Formula  Space group  Functional  Remark  ΔH_mix relative to SiO2 (Ibam) and GeO2 (Ibam) [meV/atom]
orthorhombic Si2GeO6  Ima2  rigid-ion Morse (force field)  doubtful: the cell and its end members may not have kept one structure  13.55